Task: estimate the DFT-HSE06 result for the Pb_Hf defect in m-HfO2 (μ_tot(q = -1) = 1 μB, μ_tot(q = -2) = 0 μB) (remark: one charge is never the lowest (negative U); the host also self-traps holes; such energies were too low in their lab check).
Answer: vertical emission energy if radiative (hole capture at charge -2) 2.07 eV and vertical photoionization energy (hole release from charge -1) 4.15 eV